Simulation summary

- RhCo2Ni (Pmm2), biaxially strained by +1.5% in the (001) plane: r2SCAN density of electronic states g(E) within roughly 0.2 eV on either side of the Fermi level 0.679 states/eV per atom, average Fermi velocity 3.671 10⁵ m/s, spin polarization around the Fermi energy -52.13 %, max. atomic spin moment ms 2.020 μ_B
- WSn4C5 (P3m1): optB88-vdW density of electronic states g(E) within roughly 0.2 eV on either side of the Fermi level 0.292 states/eV per atom